Simulation summary

Al(110) slab, 8.5 Å film | WC | surface energy σ: 1.15 J/m^2 [experiment: Al (Fm-3m): mean surface energy 0.98 J/m² (crystal-vapor)]
AsGa$_3$Sb$_2$(100) slab (I$\bar{4}$m2), 8.5 Å film | GGA-PBEsol | surface energy σ: 0.58 J/m^2
MoSi2-type AlAu$_2$(001) slab (I4/mmm), 8.8 Å film | GGA-PBE (remark: doubtful: it includes the strain energy of another functional's geometry) | surface energy σ: 1.01 J/m^2
bcc Fe(111) slab, 7.2 Å film | GGA-PBE (remark: doubtful: it includes the strain energy of another functional's geometry) | surface energy σ: 2.96 J/m^2 [experiment: Fe (δ, Im-3m): mean surface energy 2.22 J/m² (high temperature, near melting point)]